Simulation summary

| formula | system | method | remark | Hf 4f7/2 core-level shift with respect to the substrate line [eV] | initial-state component of the Hf 4f7/2 binding energy shift with respect to the substrate line [eV] | final-state term of ΔEB(Hf 4f7/2) relative to the substrate peak [eV] |
|---|---|---|---|---|---|---|
| hydroxylated m-HfO2(-111) with 2.3 terminal OH, 2.3 bridging OH and 2.3 H2O per nm² | surface Hf atom (bonded to 6 O; 2.3 Å below the adsorbate-free surface's top heavy atom) beside intact adsorbed Hf(NEtMe)4, coverage 0.76 × 10¹⁴ cm⁻² | r²SCAN ΔSCF on r²SCAN+rVV10 geometries | its lab check passed, but had no case like this; at best metastable, as a reacted form is lower; a bond of the surface opens; less sure for a transition metal in a compound | 0.02 | 0.00 | 0.02 |